Computed values

Compound	Space group	Case	Method	Remark	Isotropic component of the ¹⁷⁷Hf hyperfine tensor [MHz]	Axial part (A∥ − A_iso)/2 of the ¹⁷⁷Hf hyperfine tensor [MHz]
monoclinic HfO2	P21/c, #14	F_i–Nb_Hf center, charge +1, spin 1/2, about C1 symmetry, nucleus: Hf with 7 O at 2.05 to 2.26 Å, 3.01 Å from the atom with the most spin	HSE06	the isotropic part lacks core polarization	-6.60	-0.28